LiAgO2 (C2/c) | SevenNet-l3i5 (machine-learned potential) | lowest zone-centre optic mode frequency (negative when imaginary): 65.88 1/cm
GaAl2InAs2PSb (Pm) | r²SCAN+rVV10 (remark: doubtful: it includes the strain energy of another functional's geometry) | formation enthalpy: -0.38 eV/atom
B2GaN2P (I-4m2) | PBEsol+D3 | formation enthalpy: -0.40 eV/atom
CoInMn2 (F-43m), -1% biaxial strain in the (111) plane | r²SCAN (remark: not the ground state) | calculated bandgap energy: 0.00 eV
LaPdSiZn2 (Imm2) | HSE | cell volume per atom: 19.1 Å^3/atom
half-Heusler GeNiZr (F-43m), +1.5% biaxial strain in the (001) plane | SG4 | calculated bandgap energy: 0.54 eV
AlCoCuTi (Pmmm) | PET-OMat-S (machine-learned potential) | Hill shear modulus: 57.58 GPa | Hill-averaged Young's modulus: 152.4 GPa | ν_H: 0.324 | longitudinal acoustic velocity (polycrystalline average): 5.951 km s⁻¹ | isotropic aggregate V_S: 3.039 km s⁻¹ | elastic-constant Debye temperature T_D: 429.6 K
AgZn5 (P-62m) | r²SCAN | unit-cell parameter a: 4.810 angstrom | cell length c: 4.343 angstrom | D_calc: 8.298 g/cm3 | mean NN distance: 2.690 angstrom | average distance from Zn to its 12 nearest neighbors: 2.735 angstrom
As2PSc6Se3 (C2/m), +2.4% uniaxial strain along [100], other dimensions held | r²SCAN | mean NN distance: 2.702 angstrom | d_min(P–first shell): 2.680 angstrom | longest P bond length in the first coordination shell: 2.715 angstrom
ordered InP0.8As0.2 (Imm2) | DFT-LDA | formation enthalpy: -0.22 eV/atom
As2BaHf (R-3m) | GGA-PBEsol (remark: without LO-TO splitting) | ω_max(Γ): 195 1/cm
AgAl3NiPt (P4mm), on the lattice of PtNiCuAl3 | SCAN | calculated bandgap energy: 0.00 eV